DFT results

Formula & Space group & System & Method & Result \\
\hline
GaCr$_{2}$Se$_{4}$ & Fd$\bar{3}$m, cubic & neutral argon interstitial (Ar$_{\mathrm{i}}$), cell size N$_{atoms}$ = 28 & r2SCAN & mean density of states in a window of roughly ±0.4 eV centred on E$_{F}$ 0.227 states/eV per atom; spin polarization near the Fermi level 66.56 %; net magnetic moment of the simulation cell (spin only) 25.41 Bohr magnetons; largest local magnetic moment (spin contribution) 3.273 Bohr magnetons \\
Ba$_{4}$GeP & Fddd, orthorhombic & neutral vacancy on the germanium sublattice (V$_{\mathrm{Ge}}$), cell size N$_{atoms}$ = 24 & r2SCAN & mean density of states in a window of roughly ±0.4 eV centred on E$_{F}$ 0.672 states/eV per atom \\